Calculated properties

We ran LAK on HgPb$_2$SeTe$_2$ [I4/mmm, no. 139] (remark: doubtful: it includes the strain energy of another functional's geometry) and found that its formation energy from the elements is -0.27 eV/atom. We ran r2SCAN+D3(BJ) on HfS$_2$Se$_4$W$_2$ [P3m1, no. 156] and found that its crystal density is 7.967 g cm⁻³, its average nearest-neighbor distance is 2.534 angstrom, its a-axis length is 3.364 angstrom, its unit-cell parameter c is 19.70 angstrom and its average of the 6 shortest interatomic distances from the Hf site is 2.606 angstrom. We ran MS1 on As$_2$B$_3$N [P3m1, no. 156] and found that its D(E) averaged from about 0.4 eV below to about 0.4 eV above E$_F$ is 0.016 states/eV per atom. When KTaO3 [Pm-3m] (+2.25% shear strain between [110] and [001]) is calculated with HSE06+BSE, the refractive index at 589 nm including excitonic effects is 2.377. In the lab, unstrained KTaO3 (Pm-3m) shows a refractive index of 2.216 (single crystal). We ran r2SCAN+rVV10 on Lu$_2$S$_3$ (lutetium sulfide) [R$\bar{3}$m, no. 166] (+1% biaxial strain parallel to (0001)) and found that its electron effective mass is 0.62 mₑ. We ran r2SCAN meta-GGA on NiPd$_2$RuSi$_4$ [Pm, no. 6] and found that its atomic volume is 13.7 Å³/atom. We ran SOGGA on AlCo$_3$Mn$_2$ [P$\bar{3}$m1, no. 164] and found that its D(E) averaged from about 0.4 eV below to about 0.4 eV above E$_F$ is 0.683 states/eV per atom, its spin polarisation in the vicinity of the Fermi level is 77.03 % and its largest single-site spin moment (m$_{max}$) is 2.628 μB. We ran GGA-PBEsol on H$_4$I$_3$NSn [R3, no. 146] and found that its electron effective mass is 0.25 mₑ. We ran HSE06 hybrid DFT on FeO$_6$OsSr [P$\bar{3}$1m, no. 162] (remark: not the ground state) and found that its calculated band-gap energy is 0.00 eV. We ran BLYP on Ge$_2$MoSi$_4$W$_2$ [Fmm2, no. 42] (remark: doubtful: it includes the strain energy of another functional's geometry) and found that its formation energy from the elements is 0.15 eV/atom. We ran r2SCAN meta-GGA on Co$_3$IrNi [Imm2, no. 44] (-1% biaxial strain parallel to (010)) and found that its magnetic moment is 0.00 μB per atom. When CrB-type scandium monosilicide (+3% biaxial strain parallel to (100), zero out-of-plane strain) is calculated with GGA-PBEsol, the D(E) averaged from about 0.2 eV below to about 0.2 eV above E$_F$ is 0.578 states/eV per atom, the mean Fermi speed is 4.006 10⁵ m/s, the energy relative to the unstrained structure is 24.93 meV per atom and the mean biaxial stress (tension positive) is 6.928 GPa.